Calculated properties

1. InGa2AsPSb [Pmm2], 1 + 1 superlattice: r2SCAN meta-GGA average distance from P to its 4 nearest neighbors 2.458 Å